With DFT (r2SCAN), we obtain for Pb₃GaMn₄ (R3) (at the lattice parameters of Mn₄GaGe₃) a calculated band-gap energy of 0.00 eV.

With SevenNet-l3i5 (machine-learned potential), we obtain for CoMnGe (I4mm) (remark: doubtful: it relaxed to a cell whose proportions differ from the given one's by over 8%) a heat of formation of -0.12 eV atom⁻¹.

With DFT (r2SCAN), we obtain for Sn2GeCdSe4 (Pm) (on the lattice of Sn2GeZnSe4) a calculated band-gap energy of 0.00 eV.

Calculations on TlAg₂LiSe₂ (P-3m1) with DFT (PBEsol) yield a calculated band-gap energy of 0.00 eV.